| Crystal | Case | Theory | Remark | E_vac − E_CBM [eV] |
|---|---|---|---|---|
| bismuth oxide bromide | sheet | DFT (LDA) | - | 5.4 |
| CaCl2 | sheet, +2.4% biaxial strain in its plane | DFT (LDA) | - | 2.7 |
| SnZrHf2S8 | sheet | DFT-PBEsol | - | 5.6 |
| ZrTe2 | sheet | DFT-PBEsol | - | 5.2 |
| BiSnSbTe4 | sheet | HSE06@PBE | - | 4.3 |
| germanium telluride | sheet | DFT-PBEsol | - | 3.5 |
| ordered Cd0.5Zn0.5Cl2 | sheet, isotropic in-plane strain of +3% | DFT-PBE | - | 4.2 |
| Bi2Te2Se | sheet | PBE+D3 | doubtful | 4.4 |